First-principles data

crystal & symmetry & case & theory & remark & result \\
\hline
Pca2_1 HfO2 (001) slab in vacuum (6 cation layers) & - & polar axis: c, cell area: 26 Å², H2O uptake: 4 per face per cell, face labels: as-cut polarization & r2SCAN on r2SCAN+rVV10 geometries & not checked against measurements; the film left that phase as it relaxed, and what it became depends on the search; some molecules are loosely bound and turn easily; sensitive to the arrangement of H & E_vac(P+ face) − E_vac(P− face) -1.55 eV \\
α-AlF3(01-12), six-coordinated site & - & reaction Al(CH3CN)* + 3 F* → Al vacancy + AlF3(CH3CN)(g) at a top Al atom (originally bonded to 6 F), simulation cell with a 1.92 nm² cross-section parallel to the surface & HSE06-D3(BJ)//r2SCAN+rVV10 & not checked against measurements; a state may be metastable & E_des of the etch product 5.40 eV \\
COOH adsorbed on silicon-terminated ZrSi2(021) (lattice axes c < a < b) & - & - & rev-vdW-DF2 & - & d(O_ads–Zr_surf), shortest 2.26 Å; d(C_ads–Si_surf), shortest 1.92 Å; longest O–C bond in the adsorbed species 1.33 Å; d_O–H of the adsorbed species 0.98 Å \\
Os & P6_3/mmc & substitutional Sb atom & PBEsol on r2SCAN geometries & not checked against measurements & solution energy of Sb relative to bulk Sb 2.30 eV \\
perovskite-structured LaLuO3 & - & (111) film at 0% biaxial strain, space group Pnma, pseudocubic axes a ≤ b ≤ c & r2SCAN+rVV10 & not checked against measurements & lattice parameter a 4.130 Å; length of lattice vector b 4.130 Å; lattice parameter c 4.169 Å; V/Z 71.10 Å3; average cation–anion–cation bond angle between linked octahedra 143.2 deg; maximum angular distortion of the unit cell from 90° 0.6 deg \\
GaAs & - & N dopant on an As site paired with interstitial H, net spin moment: 1 μB for charge 0, 0 μB for charge -1, metastable defect configuration for charge 0 & DD-r2SCAN & such values missed their lab check & reorganisation energy λ for q = -1, starting at the q = 0 equilibrium geometry 0.76 eV \\
Cr adatom on freestanding monolayer 1T-SnS2 & - & - & HSE06 & such sites, shapes and spins missed their lab check & elevation of the chromium atom above the sheet's outer plane of atoms with charge +1 0.43 Å; Bader charge of the Cr atom in charge state +1 1.16 e; total spin magnetisation (q = 0) 4 μB; minimum Cr–S distance for defect charge 0 2.38 Å; elevation of the chromium atom above the sheet's outer plane of atoms with charge 0 0.48 Å; Bader charge of the Cr atom in charge state 0 1.00 e \\
MgO & - & Hf dopant on a Mg site, total magnetization (μB): 0 for q = +2, 1 for q = +1 & HISS & the carrier changes its orbital on the way; from an extrapolated curve; such barriers missed their lab check, and real ones can be far lower & classical thermal barrier for electron capture from the 1D configuration-coordinate model, starting charge state +2 0.01 eV \\
amorphous In-Ga-O with In:Ga = 1:2 & - & O atom (bonded to 1 In and 3 Ga; 3.64 Å from the defect) at an O vacancy (charge +2; the missing O was bonded to 2 Ga; nearest metals Ga at 2.2 Å, Ga at 2.7 Å, Ga at 2.9 Å, In at 3.4 Å and In at 3.5 Å) & HSE06 on r2SCAN geometries & such values missed their lab check; a learned potential made the glass & C_Q (e²qQ/h) of ¹⁷O -4.43 MHz \\
excess Rh atom in non-crystalline GeSe & - & average of the lowest-energy sites of the cells & DD-PBE0 on r2SCAN geometries & not checked against measurements; a learned potential made the glass; charge or spin leaves the guest in some cells & transition level ε(0/-) measured from the VBM 0.70 eV \\
Zn2SnO4 (P4122):Si_Zn 6.25%, 1.5×10²¹ cm⁻³ & - & periodic supercell, dopant charge state q = 0, site next to 4 O, undoped r2SCAN cell parameters, site point group 2, SOC not included & TASK on r2SCAN geometries & the same calculation in HSE06 missed its lab check; another form is close in energy, and other methods may prefer it & Moss–Burstein shift from rigid-band filling of the pure host to the same electron concentration 1.800 eV; Drude effective mass of the dopant-free host with as many conduction electrons, modelled with rigid bands 0.619 m₀; unscreened plasma energy of the undoped host in the rigid-band approximation at the same electron concentration 2.62 eV \\
Ti2AlC & P63/mmc & MAX-phase structure, in tension along [10-10], other stresses relaxed & r2SCAN & - & length of the most stretched Ti–C bond at 12.5% tensile strain 2.295 Å \\